Computed values

Calculations on TaNiSi (C2/m) with HSE03 yield an average DOS within approximately ±0.2 eV of the Fermi level of 0.355 states/eV per atom. Calculations on MoMn₂Al (Fm3̄m) ((001) biaxial strain, ε = -4.5%) with LAK (remark: doubtful) yield an average DOS within approximately ±0.2 eV of the Fermi level of 0.399 states/eV per atom, an average vF of 3.507 10⁵ m/s, a spin polarization around the Fermi energy of -22.07 %, a largest local magnetic moment (spin contribution) of 3.632 μ_B, a strain energy per atom of 25.41 meV per atom and a ⟨σ∥⟩ (tension positive) of -5.754 GPa. With WC, we obtain for T′-La₂CuO₄ (I4/mmm) an average DOS within approximately ±0.2 eV of the Fermi level of 0.141 states/eV per atom. Calculations on VP4 (C2/c) with LDA yield an average DOS within approximately ±0.2 eV of the Fermi level of 0.477 states/eV per atom. With PBEsol, we obtain for ZrZnCu (P6̄m2) (fixed ZrAuCu cell) an average DOS within approximately ±0.2 eV of the Fermi level of 0.609 states/eV per atom, an average vF of 4.131 10⁵ m/s, a direction-averaged ωp of 4.519 eV, an in-plane Drude plasma frequency of 2.845 eV, a ħω_p,c of 6.713 eV and a product of resistivity and electron mean free path, averaged over directions of 11.85 10⁻¹⁶ Ω m². Calculations on PdCu3 (P63/mmc) with HSE06 yield an average DOS within approximately ±0.2 eV of the Fermi level of 0.242 states/eV per atom. Calculations on WV2Ru5 (Fmm2) with BEEF-vdW yield an average DOS within approximately ±0.2 eV of the Fermi level of 1.046 states/eV per atom. Calculations on BaCd2PtSi (I4mm) with HSE06 yield an average DOS within approximately ±0.2 eV of the Fermi level of 0.327 states/eV per atom. With HSE06, we obtain for Mg₄PtCu (I422) (remark: doubtful) an average DOS within approximately ±0.2 eV of the Fermi level of 0.383 states/eV per atom. Calculations on Ag₂Al₅ (C2/m) (fixed Co₂Al₅ cell) with r2SCAN+rVV10 yield an average DOS within approximately ±0.2 eV of the Fermi level of 0.291 states/eV per atom. Calculations on BaAuSi (P63/mmc) with BLYP yield an average DOS within approximately ±0.2 eV of the Fermi level of 0.833 states/eV per atom. Calculations on Sc₂HfInC (P4/mmm) (under uniaxial strain of +1.5% in the [110] direction, other dimensions fixed) with HISS+SOC yield an average DOS within approximately ±0.2 eV of the Fermi level of 0.323 states/eV per atom, a strain energy per atom of 3.154 meV per atom and a uniaxial stress (+ tensile, − compressive) of 3.603 GPa.